Calculated properties

LDA+SOC run on trigonal LiRhSe2 in P-3m1, #164 finished: calculated E_g = 0.37 eV
PBEsol+D3(BJ) run on MgIn2Se4 in P-42m finished: calculated E_g = 1.05 eV
mBEEF run on hexagonal Ti4ZnSiC2 in P-6m2, #187 finished: calculated E_g = 0.00 eV
SCAN0 run on tetragonal AgInGa4S4Se4 in P-42m, #111, +0.75% shear, axes [110] and [001] finished: calculated E_g = 2.15 eV
OFR2 run on full-Heusler NbFe2Al in Fm-3m, -2% biaxial strain in the (110) plane finished: calculated E_g = 0.15 eV
HSEsol run on orthorhombic Ga3AlP3N in Pmm2, #25 finished: calculated E_g = 0.53 eV
HSE06+D3(BJ) run on ZnTlF6 in P-1, on the lattice of HgTlF6 finished: calculated E_g = 0.00 eV
BEEF-vdW run on cubic ScIrFeGa in F-43m, #216 finished: calculated E_g = 0.00 eV
HSEsol run on rhombohedral Ga7NP3Sb3 in R3m, #160, keeping the Ga7NP3As3 lattice finished: calculated E_g = 0.00 eV
HSE06 hybrid DFT run on rhombohedral CoPt3Al4 in R3, #146, pressure: 4.5 GPa finished: calculated E_g = 0.00 eV
r2SCAN0 run on rhombohedral SrSnSe2 in R-3m, #166 finished: calculated E_g = 2.39 eV
revPBE0 run on Li3RhO4 in Cmmm, +1% biaxial strain in the (010) plane finished: calculated E_g = 3.00 eV
GGA-PBEsol run on monoclinic YBS3 in C2/m, #12 finished: calculated E_g = 1.27 eV
r2SCAN meta-GGA run on tetragonal TiZrBi in I4/mmm, #139 finished: calculated E_g = 0.00 eV
WC run on trigonal Mg3STe2 in P-3m1, #164, (10-10) biaxial strain, ε = +2% finished: calculated E_g = 0.24 eV
GGA-PBEsol run on trigonal CdZnSeTe in P3m1, #156, (0001) biaxial strain, ε = -3% finished: calculated E_g = 0.00 eV
vdW-DF-cx run on trigonal BiSF in P3m1, #156 finished: calculated E_g = 1.38 eV
HSE06 hybrid DFT run on Ca2Mg2SeS3 in Amm2 finished: calculated E_g = 3.64 eV
TASK run on Cd2HgSeTe2 in Cm finished: calculated E_g = 1.09 eV
DFT-LDA run on monoclinic TaSn3S5Te3 in Pm, #6 finished: calculated E_g = 0.00 eV
HSE06 hybrid DFT run on tetragonal CdSiAs2 in P-4m2, #115 (remark: doubtful) finished: calculated E_g = 0.29 eV [experimental value: CdSiAs2 (I-42d): band gap 1.6 eV]
evGW0@r2SCAN run on monoclinic Cd4Hg2S3TeSe2 in Cm, #8, (001) biaxial strain, ε = -2.4% finished: calculated E_g = 0.68 eV
r2SCAN+rVV10 run on tetragonal TiNbAu in P4/nmm, #129, +2.4% [100] uniaxial strain finished: calculated E_g = 0.00 eV
HSE06 hybrid DFT run on LaN in P63/mmc finished: calculated E_g = 1.21 eV